Calculated properties

| compound | system | functional | remark | highest harmonic frequency of the guest (host atoms fixed) [cm⁻¹] | 2nd highest harmonic vibrational wavenumber of the guest in the rigid glass [cm⁻¹] | 3rd highest guest harmonic frequency in the frozen-host approximation [cm⁻¹] | 4th highest guest harmonic frequency in the frozen-host approximation [cm⁻¹] | 5th highest guest harmonic frequency in the frozen-host approximation [cm⁻¹] | 6th highest guest harmonic frequency in the frozen-host approximation [cm⁻¹] |
|---|---|---|---|---|---|---|---|---|---|
| a-Ga2O3 | one N2 molecule, most stable site in a single supercell, center 2.56 Å from the nearest unperturbed host atom, shortest guest–host distance d(N–O) = 2.57 Å, static | r²SCAN+rVV10 | a learned potential made the glass | 2470 | 240 | 190 | 170 | 130 | 100 |